## orthorhombic AgMgSeI (space group Pca21)
r2SCAN+rVV10 results
total magnetic moment per atom: 0.0 μB per atom

## triclinic HgV2O6 (mercury(II) metavanadate) (space group P-1)
r2SCAN+rVV10 results
shear modulus G: 20 GPa
modulus of elasticity: 54 GPa

## tetragonal TiSb2 (titanium diantimonide) (space group I4/mcm)
r2SCAN meta-GGA results
density ρ: 7.42 g/cm³
energy relative to the most stable decomposition products: -38 meV per atom
cohesion energy: 3.66 eV per atom
total DOS at the Fermi energy: 0.18 per eV per atom

## hexagonal YFe3Si2 (space group P6/mmm)
r2SCAN meta-GGA results
shear modulus G: 88 GPa
modulus of elasticity: 218 GPa